{"compound": "cubic HgLa₄Te₃", "space_group": "#221", "method": "isotropic Eliashberg theory in r2SCAN", "isotropic Migdal–Eliashberg critical temperature [K]": 0.0}
{"compound": "Ni2PdSi4", "space_group": "C2/m", "system": "spin-orbit: if heavy", "method": "isotropic Eliashberg theory in r2SCAN", "isotropic Migdal–Eliashberg critical temperature [K]": 0.0}
{"compound": "rhombohedral C₂TiV", "space_group": "#166", "method": "isotropic Eliashberg theory in PBEsol", "isotropic Migdal–Eliashberg critical temperature [K]": 2.5}
{"compound": "Ti3Nb2Ge3", "space_group": "P63/mcm", "method": "isotropic Eliashberg theory in r2SCAN", "isotropic Migdal–Eliashberg critical temperature [K]": 0.5}
{"compound": "cubic CdCu₄Hf", "space_group": "#216", "method": "isotropic Eliashberg theory in r2SCAN", "isotropic Migdal–Eliashberg critical temperature [K]": 0.0}
{"compound": "orthorhombic In₅Y₃", "space_group": "#63", "method": "isotropic Eliashberg theory in PBEsol", "isotropic Migdal–Eliashberg critical temperature [K]": 0.0}
{"compound": "Y4ZrN5", "space_group": "C2/m", "system": "spin-orbit: if heavy", "method": "isotropic Eliashberg theory in r2SCAN", "isotropic Migdal–Eliashberg critical temperature [K]": 0.0}
{"compound": "hexagonal MoRu₇", "space_group": "#187", "method": "isotropic Eliashberg theory in r2SCAN", "isotropic Migdal–Eliashberg critical temperature [K]": 2.6}
{"compound": "tetragonal Ge₂LaPdRh", "space_group": "#129", "method": "isotropic Eliashberg theory in PBEsol", "isotropic Migdal–Eliashberg critical temperature [K]": 3.3}
{"compound": "AlB2-type niobium diboride", "space_group": "#191", "measured": "superconducting temperature 5.2 K (AlB2 type)", "method": "isotropic Eliashberg theory in PBEsol", "isotropic Migdal–Eliashberg critical temperature [K]": 8.6}
{"compound": "rock-salt YS", "space_group": "Fm-3m", "measured": "superconducting temperature 2.8 K (single crystal, approximate value, low temperature specific heat)", "method": "isotropic Eliashberg theory in r2SCAN", "isotropic Migdal–Eliashberg critical temperature [K]": 4.4}
{"compound": "Cu3Au-type InZr₃", "method": "isotropic Eliashberg theory in r2SCAN", "isotropic Migdal–Eliashberg critical temperature [K]": 0.4}
{"compound": "tetragonal Au₂HgIn₂Sn", "space_group": "#115", "method": "isotropic Eliashberg theory in r2SCAN", "isotropic Migdal–Eliashberg critical temperature [K]": 0.4}
{"compound": "tetragonal AuGe₂LaRh", "space_group": "#129", "method": "isotropic Eliashberg theory in r2SCAN", "isotropic Migdal–Eliashberg critical temperature [K]": 2.2}
{"compound": "cubic NiPtSc₂", "space_group": "#225", "system": "spin-orbit: if heavy", "method": "Eliashberg theory (on r2SCAN's linear response, with PBEsol's spin-orbit correction)", "isotropic Migdal–Eliashberg critical temperature [K]": 0.2, "anisotropic Eliashberg Tc with the r2SCAN functional (incl. SOC correction, if any) [K]": 0.2, "dimensionless e-ph coupling constant": 0.40, "ω_log (r2SCAN, with any SOC correction) [meV]": 9.5, "Sommerfeld constant from r2SCAN with any spin-orbit coupling correction included [mJ/(mol K²)]": 7.24, "clean-limit London penetration depth (r2SCAN, with any spin-orbit correction) [nm]": 42}
{"compound": "tetragonal BaCd₄Ge₂", "space_group": "#136", "system": "spin-orbit: if heavy", "method": "isotropic Eliashberg theory in r2SCAN", "isotropic Migdal–Eliashberg critical temperature [K]": 3.3}
{"compound": "tetragonal MoTa₂", "space_group": "#139", "method": "isotropic Eliashberg theory in r2SCAN", "isotropic Migdal–Eliashberg critical temperature [K]": 3.4}
{"compound": "MoZn7", "space_group": "Fm-3m", "method": "isotropic Eliashberg theory in r2SCAN", "isotropic Migdal–Eliashberg critical temperature [K]": 0.0}
{"compound": "orthorhombic Ag₃Al₂Rb", "space_group": "#63", "method": "isotropic Eliashberg theory in r2SCAN", "isotropic Migdal–Eliashberg critical temperature [K]": 0.0}
{"compound": "hexagonal B₄YZr", "space_group": "#191", "method": "isotropic Eliashberg theory in r2SCAN", "isotropic Migdal–Eliashberg critical temperature [K]": 0.0}
{"compound": "ZrMoN", "space_group": "P4/nmm", "method": "isotropic Eliashberg theory in r2SCAN", "isotropic Migdal–Eliashberg critical temperature [K]": 1.6}
{"compound": "tetragonal N₅Sc₄Ti", "space_group": "#87", "system": "spin-orbit: if heavy", "method": "isotropic Eliashberg theory in r2SCAN", "isotropic Migdal–Eliashberg critical temperature [K]": 0.1}
{"compound": "monoclinic Al₂Mo₃Si₄", "space_group": "#5", "method": "isotropic Eliashberg theory in r2SCAN", "isotropic Migdal–Eliashberg critical temperature [K]": 0.6}
{"compound": "orthorhombic N₂Sc₂Zr", "space_group": "#71", "method": "isotropic Eliashberg theory in r2SCAN", "isotropic Migdal–Eliashberg critical temperature [K]": 0.6}
{"compound": "CrB-type strontium monosilicide", "method": "isotropic Eliashberg theory in r2SCAN", "isotropic Migdal–Eliashberg critical temperature [K]": 0.0}
{"compound": "hexagonal B₄HfV", "space_group": "#191", "method": "isotropic Eliashberg theory in PBEsol", "isotropic Migdal–Eliashberg critical temperature [K]": 0.0}
{"compound": "tetragonal Ba₃Nb₂S₇", "space_group": "#139", "method": "isotropic Eliashberg theory in PBEsol", "isotropic Migdal–Eliashberg critical temperature [K]": 0.0}
{"compound": "Sc5ZrN4", "space_group": "C2/m", "method": "isotropic Eliashberg theory in r2SCAN", "isotropic Migdal–Eliashberg critical temperature [K]": 0.0}
{"compound": "tetragonal In₄Li₃Ti", "space_group": "#123", "method": "isotropic Eliashberg theory in r2SCAN", "isotropic Migdal–Eliashberg critical temperature [K]": 1.0}
{"compound": "delta-NiIn", "space_group": "Pm-3m", "method": "isotropic Eliashberg theory in r2SCAN", "isotropic Migdal–Eliashberg critical temperature [K]": 0.0}
{"compound": "rhombohedral C₂V₃", "space_group": "#166", "system": "spin-orbit: if heavy", "method": "isotropic Eliashberg theory in r2SCAN", "isotropic Migdal–Eliashberg critical temperature [K]": 0.0}
{"compound": "tetragonal GeSeTh", "space_group": "#139", "method": "isotropic Eliashberg theory in PBEsol", "isotropic Migdal–Eliashberg critical temperature [K]": 0.4}